| Formula | Case | Method | Remark | Initial-state ΔBE(O 1s) vs. the O mean in the defect-free film [eV] | Initial-state O 1s core-level binding energy shift relative to the same atom in the defect-free structure [eV] |
|---|---|---|---|---|---|
| a-InGaZnO4 obtained at a quenching rate of 270 K ps⁻¹ | O atom (bonded to 1 In and 2 Ga; 3.22 Å from the defect) (the higher in shift of 2 such) at interstitial H (charge -1; as H on metal; nearest metals Zn at 1.7 Å, In at 1.9 Å, Ga at 2.9 Å, In at 3.1 Å and Ga at 3.5 Å) | DFT (r2SCAN) | not checked against measurements; a learned potential made the glass; usually not the lowest form at this charge; includes a lasting rearrangement of the glass; without the cell's charged background, about 0.2 eV higher per unit of positive charge; with the core hole its sign may differ | 0.31 | 0.03 |
| a-In-Ga-O (cation ratio In:Ga = 2:1) | O atom (bonded to 3 In and 1 Ga; 3.33 Å from the defect) at an O vacancy (charge +2; the missing O was bonded to 1 In and 2 Ga; nearest metals Ga at 2.1 Å, In at 2.4 Å, Ga at 2.6 Å, In at 3.3 Å and In at 3.3 Å) | DFT (r2SCAN) | not checked against measurements; a learned potential made the glass; without the cell's charged background, about 0.2 eV higher per unit of positive charge; with the core hole its sign may differ | 0.27 | 0.14 |
| a-In-Ga-O (cation ratio In:Ga = 3:1) | O atom (bonded to 4 In; 2.99 Å from the defect) at an O vacancy (charge 0; the missing O was bonded to 3 In; nearest metals In at 1.7 Å, In at 2.0 Å, In at 2.1 Å, In at 3.7 Å and In at 3.7 Å) | DFT (r2SCAN) | not checked against measurements; a learned potential made the glass; the structure isn't a minimum in HSE06; it may ionize in a larger cell; with the core hole its sign may differ | 0.15 | 0.23 |
| amorphous In-Ga-Zn oxide (In:Ga:Zn = 1:1:2) | O atom (bonded to 1 Ga and 3 Zn; 3.55 Å from the defect) at interstitial H (charge +1; as a hydroxyl; nearest metals Zn at 2.5 Å, Zn at 2.6 Å, Zn at 2.6 Å, Zn at 2.9 Å and Zn at 3.0 Å) | DFT (r2SCAN) | not checked against measurements; a learned potential made the glass; includes a lasting rearrangement of the glass; without the cell's charged background, about 0.2 eV higher per unit of positive charge; with the core hole its sign may differ | -0.03 | 0.06 |
| amorphous In-Ga-Zn oxide (In:Ga:Zn = 1:3:2) | O atom (bonded to 3 Ga; 3.29 Å from the defect) at an O vacancy holding one H (charge -1; as H on metal; the missing O was bonded to 1 In, 1 Ga and 2 Zn; nearest metals Zn at 1.4 Å, Ga at 1.6 Å, Zn at 2.3 Å, In at 2.4 Å and Ga at 3.4 Å) | DFT (r2SCAN) | not checked against measurements; a learned potential made the glass; it may ionize in a larger cell; metals trap two of the electrons, and in HSE06 such forms are almost never as stable as charge +1; without the cell's charged background, about 0.2 eV higher per unit of positive charge; with the core hole its sign may differ | -0.40 | -0.07 |
| a-In-Zn-O (cation ratio In:Zn = 1:3) | O atom (bonded to 3 Zn; 3.74 Å from the defect) at an O vacancy (charge +2; the missing O was bonded to 1 In and 3 Zn; nearest metals Zn at 1.9 Å, In at 2.6 Å, Zn at 2.7 Å, Zn at 2.7 Å and Zn at 3.1 Å) | DFT (r2SCAN) | not checked against measurements; a learned potential made the glass; without the cell's charged background, about 0.2 eV higher per unit of positive charge; with the core hole its sign may differ | -0.16 | 0.26 |
| a-In-Zn-O (cation ratio In:Zn = 2:1) | O atom (bonded to 2 In and 1 Zn; 3.52 Å from the defect) at an O vacancy (charge +2; the missing O was bonded to 4 In; nearest metals In at 2.0 Å, In at 2.1 Å, In at 2.3 Å, In at 2.6 Å and In at 3.4 Å) | DFT (r2SCAN) | not checked against measurements; a learned potential made the glass; without the cell's charged background, about 0.2 eV higher per unit of positive charge; with the core hole its sign may differ | -0.53 | 0.18 |
| a-In-Ga-O (cation ratio In:Ga = 1:1) | O atom (bonded to 2 In and 1 Ga; to 3 In and 1 Ga without the defect; 2.21 Å from the defect) at interstitial H (charge +1; as a hydroxyl; nearest metals In at 2.6 Å, In at 2.7 Å, In at 2.7 Å, In at 3.0 Å and Ga at 3.0 Å) | DFT (r2SCAN) | not checked against measurements; a learned potential made the glass; includes a lasting rearrangement of the glass; without the cell's charged background, about 0.2 eV higher per unit of positive charge; with the core hole its sign may differ | 0.08 | 0.10 |
| a-In-Zn-O (cation ratio In:Zn = 5:1) | O atom (bonded to 3 In; 3.66 Å from the defect) at an O vacancy holding one H (charge +1; as H on metal; the missing O was bonded to 4 In and 1 Zn; nearest metals Zn at 1.9 Å, In at 2.4 Å, In at 2.6 Å, In at 2.8 Å and In at 2.8 Å) | DFT (r2SCAN) | not checked against measurements; a learned potential made the glass; without the cell's charged background, about 0.2 eV higher per unit of positive charge; with the core hole its sign may differ | -0.03 | 0.03 |
| a-In–Ga–Zn–O with cation ratio In:Ga:Zn = 3:1:2 | O atom (bonded to 3 In and 1 Ga; 2.82 Å from the defect) at an O vacancy holding two H (charge +2; as one H on metal and a hydroxyl; the missing O was bonded to 2 In, 1 Ga and 1 Zn; nearest metals In at 2.0 Å, In at 2.2 Å, Ga at 2.2 Å, Zn at 2.9 Å and Ga at 3.4 Å) | DFT (r2SCAN) | not checked against measurements; a learned potential made the glass; without the cell's charged background, about 0.2 eV higher per unit of positive charge; with the core hole its sign may differ | 0.24 | -0.01 |
| a-In–Ga–Zn–O with cation ratio In:Ga:Zn = 5:1:6 | O atom (bonded to 2 In and 2 Zn; 3.04 Å from the defect) at an O vacancy (charge 0; the missing O was bonded to 3 In; nearest metals In at 1.3 Å, In at 2.2 Å, In at 3.0 Å, Zn at 3.3 Å and In at 3.3 Å) | DFT (r2SCAN) | not checked against measurements; a learned potential made the glass; includes a lasting rearrangement of the glass; with the core hole its sign may differ | 0.02 | 0.01 |
| a-In-Zn-O (cation ratio In:Zn = 1:5) | O atom (bonded to 4 Zn; 2.97 Å from the defect) at an O vacancy holding one H (charge +1; as H on metal; the missing O was bonded to 4 Zn; nearest metals Zn at 1.8 Å, Zn at 1.8 Å, Zn at 2.4 Å, Zn at 2.9 Å and Zn at 3.1 Å) | DFT (r2SCAN) | not checked against measurements; a learned potential made the glass; without the cell's charged background, about 0.2 eV higher per unit of positive charge; with the core hole its sign may differ | 0.14 | 0.12 |
| amorphous In-Ga-Zn oxide (In:Ga:Zn = 1:1:4) | O atom (bonded to 4 Zn; 3.20 Å from the defect) at an O vacancy (charge 0; the missing O was bonded to 1 Ga and 2 Zn; nearest metals Ga at 1.5 Å, Zn at 1.7 Å, Zn at 1.7 Å, Zn at 3.4 Å and Zn at 3.4 Å) | DFT (r2SCAN) | not checked against measurements; a learned potential made the glass; with the core hole its sign may differ | 0.27 | -0.14 |
| a-In–Ga–Zn–O with cation ratio In:Ga:Zn = 2:1:2 | O atom (neighbours Zn at 1.97 Å (which has 3 O), Zn at 2.00 Å (4 O), Zn at 2.00 Å (5 O), In at 2.29 Å (5 O); 2.99 Å from the defect) at an O vacancy holding one H (charge +1; as H on metal; the missing O was bonded to 1 In, 1 Ga and 1 Zn; nearest metals Ga at 1.8 Å, Zn at 1.9 Å, In at 2.2 Å, In at 3.5 Å and Ga at 3.5 Å) | DFT (r2SCAN) | not checked against measurements; a learned potential made the glass; without the cell's charged background, about 0.2 eV higher per unit of positive charge; with the core hole its sign may differ | 0.08 | 0.49 |
| amorphous In-Ga-Zn oxide (In:Ga:Zn = 1:2:1) | O atom (bonded to 3 In and 1 Ga; 3.36 Å from the defect) at interstitial H (charge -1; as a hydroxyl; nearest metals Ga at 2.3 Å, In at 2.4 Å, Ga at 2.6 Å, Zn at 2.6 Å and In at 2.6 Å) | DFT (r2SCAN) | not checked against measurements; a learned potential made the glass; metals trap two of the electrons, and in HSE06 such forms are almost never as stable as charge +1; includes a lasting rearrangement of the glass; without the cell's charged background, about 0.2 eV higher per unit of positive charge; with the core hole its sign may differ | 0.26 | 0.09 |
| a-In-Zn-O (cation ratio In:Zn = 1:1) | O atom (bonded to 2 In and 1 Zn; 1.47 Å from the defect) at interstitial H (charge +1; as a hydroxyl; nearest metals Zn at 2.2 Å, Zn at 2.3 Å, In at 2.4 Å, Zn at 2.8 Å and In at 2.9 Å) | DFT (r2SCAN) | not checked against measurements; a learned potential made the glass; without the cell's charged background, about 0.2 eV higher per unit of positive charge; with the core hole its sign may differ | -0.24 | 0.54 |